Computed values

1. Cu (Fm-3m), solute W on the (100) surface, unreconstructed, with the step along [011], on the vicinal (9 -1 1) surface with terraces 11.4 Å wide, one W per 7.6 Å of step, with W in place of a top-layer Cu atom at the step's foot: r2SCAN+rVV10 on rescaled PBEsol geometries (remark: relaxed with another moment than this method's) μ(W) 0.5 Bohr magnetons